With r2SCAN with HSE06's shift, we obtain for amorphous titanium hafnium oxide (Hf/(Ti+Hf) = 0.38) (remark: a learned potential made the glass) a computed optical band gap E$_{g}$ from the Tauc plot of 4.11 eV and a refractive index n at λ = 633 nm of 2.290.
With r2SCAN with HSE06's shift, we obtain for amorphous Ge37As20Se43 (remark: a learned potential made the glass; this method failed a lab check: Tauc gap, between like materials) a computed optical band gap E$_{g}$ from the Tauc plot of 1.03 eV.
With a learned potential, we obtain for amorphous Ge–As–Te–Se (18 at.% Ge, 15 at.% As, 44.9 at.% Te and 22.1 at.% Se) a mass density ρ$_{m}$ of 4.908 g/cm3, a number density of atoms of 29.84 atoms/nm³ and a ⟨CN⟩ of 2.572.
Calculations on amorphous Ga-doped In$_{2}$O$_{3}$ (24 cation % Ga) with r2SCAN+rVV10 (remark: a learned potential made the glass) yield a material density of 6.542 g/cm3, a Young's modulus of 108 GPa, an average cation CN of 5.42, an average bond length of 2.111 angstrom and a formation energy of -1.82 eV/atom.
Calculations on amorphous Ge–Sb–Te (12 at.% Ge, 54 at.% Sb and 34 at.% Te) with r2SCAN with HSE06's shift (remark: a learned potential made the glass; this method failed a lab check: Tauc gap, between like materials) yield a computed optical band gap E$_{g}$ from the Tauc plot of 0.263 eV.
With r²SCAN, we obtain for amorphous Fe–Si–B (76 at.% Fe, 14 at.% Si and 10 at.% B) (remark: a learned potential made the glass) a material density of 7.035 g/cm3, a CN_avg of 12.3, an average bond length of 2.519 angstrom and a formation energy of -0.0381 eV/atom.
Calculations on amorphous In$_{0.7}$Si$_{0.3}$O$_{x}$ with r2SCAN with HSE06's shift (remark: a learned potential made the glass) yield a refractive index n at λ = 633 nm of 1.897.
With r2SCAN+rVV10, we obtain for amorphous Ge–Te–Se (5 at.% Ge, 45 at.% Te and 50 at.% Se) (remark: a learned potential made the glass) a material density of 5.017 g/cm3, a Young's modulus of 16.1 GPa, a CN_avg of 2.15, an average bond length of 2.572 angstrom and a formation energy of 0.0583 eV/atom.
Calculations on amorphous In66Sn23Zr11 oxide with r2SCAN+rVV10 (remark: a learned potential made the glass) yield a material density of 6.674 g/cm3, a Young's modulus of 117 GPa, an average cation CN of 5.75, an average bond length of 2.132 angstrom and a formation energy of -2.01 eV/atom.
With r²SCAN, we obtain for amorphous Co60B27Hf13 (remark: a learned potential made the glass) a material density of 9.717 g/cm3, a CN_avg of 11.7, an average bond length of 2.443 angstrom and a formation energy of -0.153 eV/atom.
With r2SCAN+rVV10, we obtain for amorphous Si59Sr23Al18 oxide (remark: a learned potential made the glass) a material density of 2.960 g/cm3, a Young's modulus of 66.2 GPa, an average cation CN of 4.76, an average bond length of 2.000 angstrom and a formation energy of -3.13 eV/atom.
Calculations on amorphous Al$_{0.48}$Si$_{0.47}$Ti$_{0.05}$O$_{x}$ with r²SCAN (remark: a learned potential made the glass) yield a computed bandgap energy with band tails included of 3.64 eV.
Calculations on amorphous Si$_{0.3}$Zn$_{0.3}$Ga$_{0.2}$Ge$_{0.2}$O$_{x}$ with r2SCAN+rVV10 (remark: a learned potential made the glass) yield a material density of 4.056 g/cm3, a Young's modulus of 79.8 GPa, an average cation CN of 4.23, an average bond length of 1.820 angstrom and a formation energy of -2.17 eV/atom.
With r2SCAN with HSE06's shift, we obtain for amorphous Ge–Te–S (40 at.% Ge, 27 at.% Te and 33 at.% S) (remark: a learned potential made the glass) a refractive index n at λ = 1550 nm of 3.158.
Calculations on amorphous Ti$_{0.61}$La$_{0.31}$Ta$_{0.08}$O$_{x}$ with r2SCAN with HSE06's shift (remark: a learned potential made the glass) yield a computed optical band gap E$_{g}$ from the Tauc plot of 4.29 eV and a refractive index n at λ = 633 nm of 2.247.
Calculations on amorphous SiMgO$_{x}$ (Si:Mg = 82:18) with r²SCAN (remark: a learned potential made the glass) yield a low-frequency dielectric constant of 4.67.
Calculations on amorphous Ge–Te–Se (19 at.% Ge, 54 at.% Te and 27 at.% Se) with r2SCAN+rVV10 (remark: a learned potential made the glass) yield a material density of 5.061 g/cm3, a Young's modulus of 18.3 GPa, a CN_avg of 2.43, an average bond length of 2.589 angstrom and a formation energy of -0.0139 eV/atom.
Calculations on amorphous Si$_{0.58}$Al$_{0.37}$Y$_{0.05}$O$_{x}$ with r2SCAN with HSE06's shift (remark: a learned potential made the glass) yield a computed optical band gap E$_{g}$ from the Tauc plot of 6.63 eV and a refractive index n at λ = 633 nm of 1.529.
Calculations on amorphous Si63Al37 oxynitride with 50% N with r2SCAN+rVV10 (remark: a learned potential made the glass) yield a material density of 2.924 g/cm3, a Young's modulus of 175 GPa, an average cation CN of 4.09, an average bond length of 1.752 angstrom and a formation energy of -2.04 eV/atom.
With r²SCAN, we obtain for amorphous Si-Ca-O-N (cation ratio Si:Ca = 91:9, N/(N+O) = 0.77) (remark: a learned potential made the glass) a low-frequency dielectric constant of 8.63.
Calculations on amorphous Zn-In-Ga-O (cation ratio Zn:In:Ga = 80:15:5) with r2SCAN+rVV10 (remark: a learned potential made the glass) yield a material density of 5.740 g/cm3, a Young's modulus of 89.2 GPa, an average cation CN of 4.28, an average bond length of 2.005 angstrom and a formation energy of -1.59 eV/atom.
Calculations on amorphous Al65Bi35 oxide with r2SCAN+rVV10 (remark: a learned potential made the glass) yield a material density of 5.730 g/cm3, a Young's modulus of 95.8 GPa, an average cation CN of 4.82, an average bond length of 2.009 angstrom and a formation energy of -2.55 eV/atom.
With r2SCAN+rVV10, we obtain for amorphous Zn36Ga33W17In14 oxide (remark: a learned potential made the glass) a material density of 5.863 g/cm3, a Young's modulus of 78.0 GPa, an average cation CN of 4.65, an average bond length of 1.950 angstrom and a formation energy of -1.90 eV/atom.
With r²SCAN, we obtain for amorphous Co–Fe–B (39 at.% Co, 36 at.% Fe and 25 at.% B) (remark: a learned potential made the glass) a material density of 7.715 g/cm3, a CN_avg of 12.0, an average bond length of 2.413 angstrom and a formation energy of -0.0135 eV/atom.